DFT results

| formula | space group | case | theory | remark | result |
|---|---|---|---|---|---|
| gas-phase reaction Pt(CH3)3Cp → Pt(CH3)2Cp + CH3 | - | - | rev-vdW-DF2//PBE0-D3(BJ) | not checked against measurements | 298 K enthalpy of reaction 218.9 kJ mol⁻¹ |
| an adlayer of atomic N on Si/Ti-terminated C54-TiSi2(131) (axes a < b < c) | - | 1.11 nm² cell | r²SCAN+rVV10//rev-vdW-DF2 | not checked against measurements; lies above a mixture of thinner and denser layers in rev-vdW-DF2 | average formation energy per adsorbate at a coverage of 5.4 nm⁻², relative to gas-phase N2 -1.41 eV |
| the gas-phase dissociative ionization e⁻ + SnMeI → SnMe⁺ + I + 2 e⁻ | - | - | PBE0-D3(BJ)//ωB97X-D3(BJ) | not checked against measurements | thermodynamic energy threshold E_thr at 0 K 9.63 eV |
| Si3N4 glass | - | reaction Si-N + H2S → Si-SH + H-N of one molecule with one Si-N bond, single 1.82 Å bond picked for low TS energy, attacked Si 4-fold coordinated by N, leaving N 3-fold coordinated by Si with its other bonds at 90° and 134° to this one | r²SCAN+rVV10 | barely checked against measurements; a learned potential made the glass; other bonds change too; probably about 0.2 eV too low, to judge by coupled cluster on molecules; the highest of 2 saddles | transition-state energy relative to the gas-phase molecule and pristine glass 3.30 eV |
| wurtzite gallium nitride | P6_3mc, no. 186 | Cd substituting for Ga (Cd(Ga)), total magnetic moment 1 μB for q = 0 and 0 μB for q = -1 | HISS | such values missed their lab check | free-to-bound emission linewidth at 0 K (electron capture in charge state 0) 0.43 eV |
| m-ZrO2 (space group P21/c) with substitutional Ta at 12.5% of cation sites and N at 6.25% of anion sites | - | fully relaxed, single Zr28Ta4O60N4 SQS | LDA | not checked against measurements | energy relative to the polar o-phase (Pca2_1) -53.0 meV per formula unit |
| Sc7Cl12 | R-3, no. 148 | - | optB88-vdW//rev-vdW-DF2 | has imaginary modes; open d shells are described poorly without a U; on a k-mesh that can miss the band edges | calculated E_g 0.00 eV |
| amorphous In-Ga-Zn oxide (In:Ga:Zn = 4:2:3) | - | In atom (bonded to 5 O; 2.64 Å from the defect) at interstitial H (charge -1; as H on metal; nearest metals In at 1.8 Å, In at 2.0 Å, Ga at 2.1 Å, In at 2.6 Å and In at 3.5 Å) | HSE06 on r²SCAN geometries | such values missed their lab check, which had only other elements; a learned potential made the glass; usually not the lowest form at this charge | ¹¹⁵In quadrupolar coupling constant C_Q 139 MHz |
| Ru(0001), with a quarter layer of O in hcp hollows (2×2) | - | C atom (bonded to 2 H, C and Al; one of 3 alike) of intact adsorbed AlEt3, coverage 0.99 per nm² | RPBE ΔSCF on r²SCAN+rVV10 geometries | its lab check passed, but had no case like this | C 1s binding energy (referenced to the Fermi level, calibrated to one measured line) 282.93 eV |
| short-circuited SrIrO3/KNbO3/SrIrO3 (001) capacitor with a tetragonal P4mm film and SrO-terminated electrodes | - | thickness 17 cation planes, terminated by NbO2, SrIrO3 in the cubic perovskite structure strained to match the ferroelectric, abrupt junctions, single-domain state | r²SCAN+rVV10 | not checked against measurements | mid-film strain along the film normal, referenced to bulk with identical in-plane lattice constants -0.8 %; mean out-of-plane polar cation–anion off-centring in the bulk material 0.14 Å |
| Mo(OH)(ads) → Mo(ads) + OH(ads) on Mo(111) | - | - | harmonic transition-state theory on optB88-vdW//rev-vdW-DF2 | the same calculation in rev-vdW-DF2 missed its lab check on barriers | log10 of the rate constant of the forward reaction in s⁻¹ at 200 °C 6.6; log10 of the rate constant of the forward reaction in s⁻¹ at 300 °C 7.8; log10 of the rate constant of the forward reaction in s⁻¹ at 400 °C 8.7; log10 of the reverse rate coefficient in s⁻¹ per surface site at 300 °C, for unit coverages of the reacting species 10.3 |
| SiH2Br(a) → SiH2(a) + Br(a) on the Si-terminated (112) face of the tetragonal polymorph of WSi2 | - | - | rev-vdW-DF2 | not checked against measurements | reaction energy at infinite separation of the adsorbed species -0.54 eV |